Hf3Si5C4Ge4 in Pm by PET-OMAD-S (machine-learned potential) (remark: without LO-TO splitting) => top zone-centre optical mode 899 cm⁻¹
LaAgSTe in P2$_{1}$/c, no. 14 by DFT (LDA) => hole effective mass m$_{h}$* harmonically averaged over directions 0.296 m_e
Ga$_{2}$PBr in P$\bar{6}$m2, no. 187 by HSE06@PBE => calculated band-gap energy 1.45 eV
Hf$_{2}$ZrTiO$_{8}$ in R3m, no. 160, at a pressure of 6 GPa by DFT (r2SCAN) => (V − V$_{0}$)/V$_{0}$ -2.136 %